DFT results

DFT (PBEsol) run on cubic VRh [Pm-3m] finished: magnetic moment = 0.80 μ_B/atom
SevenNet-0 (machine-learned potential) run on trigonal potassium hexafluororuthenate(V) (KRuF₆) [P312] finished: stiffness matrix element C44 = 9.65 GPa, isotropic Poisson ratio (VRH) = 0.338, polycrystalline longitudinal sound velocity = 2.444 km s⁻¹, polycrystalline transverse sound velocity = 1.210 km s⁻¹, Debye temperature from elastic wave velocities = 149.6 K
hybrid DFT (HSE06) run on monoclinic InGaAsSb [P2₁/m] finished: lowest zone-centre optic mode frequency (negative when imaginary) = 19.34 cm⁻¹
rev-vdW-DF2 run on AlB2-type zirconium boride, +6.75% shear, axes [11-20] and [1-100] finished: electronic DOS in a window of about ±0.2 eV centered on the Fermi energy = 0.100 states/eV per atom, elastic strain energy = 37.31 meV atom⁻¹, shear stress τ = 17.14 GPa
PET-OMAD-S (machine-learned potential) run on Hf2AuCu [P4/mmm] finished: mean atomic volume = 17.6 Å^3/atom
PET-MAD-S 1.6 (machine-learned potential) run on monoclinic TlGaCl₂F₄ [C2/m] finished: G_Hill = 23.42 GPa, VRH-averaged elastic modulus E = 57.35 GPa, highest Gamma-point phonon wavenumber of the calculated cell = 513.8 cm⁻¹, isotropic Poisson ratio (VRH) = 0.225, polycrystalline longitudinal sound velocity = 3.497 km s⁻¹, polycrystalline transverse sound velocity = 2.085 km s⁻¹
PBEsol+DMFT run on Co2Zn2Ge [P-3m1] finished: largest long-lived d-shell local moment in the paramagnetic state = 0.162 Bohr magnetons, largest instantaneous d-shell moment m_inst = 1.352 Bohr magnetons, quasiparticle mass renormalisation = 1.369
MS-B86bl run on TiNiGe [P-6m2], on the lattice of TiIrGe finished: electronic DOS in a window of about ±0.2 eV centered on the Fermi energy = 0.586 states/eV per atom, ⟨vF⟩ = 2.725 10⁵ m/s, spin polarization near EF = -13.19 %
DFT (r2SCAN) run on monoclinic Mg₂BeS₃ [Cc] finished: d_min(S–first shell) = 2.130 Å, largest S–ligand distance in the first coordination shell = 2.184 Å
DFT (PBEsol) run on rhombohedral potassium hexafluoroiodate(V) (KIF₆) [R-3] finished: lowest zone-centre optic mode frequency (negative when imaginary) = -41.51 cm⁻¹, average electronic part of the relative permittivity = 2.379, mean long-wavelength refractive index = 1.542, birefringence (ne − no) = 0.031
TPSS run on trigonal AlBN₂ [P3m1] finished: mean atomic volume = 8.3 Å^3/atom
DFT (PBEsol) run on Ti3CuZn2 [P4/mmm] (remark: without LO-TO splitting) finished: ω_max(Γ) = 245 cm⁻¹
SevenNet-0 (machine-learned potential) run on monoclinic KNa₂TlBrCl₃ [Pm], +3% (001) biaxial strain, out-of-plane dimension fixed finished: elastic strain energy = 6.374 meV atom⁻¹, mean in-plane normal stress in the tension-positive convention = 1.101 GPa
DFT (PBEsol) run on trigonal BaCaAu₂P₂ [P-3m1] finished: stiffness matrix element C44 = 34.22 GPa, isotropic Poisson ratio (VRH) = 0.271, polycrystalline longitudinal sound velocity = 3.972 km s⁻¹, polycrystalline transverse sound velocity = 2.225 km s⁻¹, Debye temperature from elastic wave velocities = 261.8 K
DFT (PBEsol) run on ZrMo2O8 [Pmn21], -1% uniaxial strain along [001] finished: elastic strain energy = 0.545 meV atom⁻¹, uniaxial stress (tension positive) = -0.955 GPa
DFT (LDA) run on tetragonal TaPd [P4/nmm] finished: formation energy from the elements = -0.39 eV per atom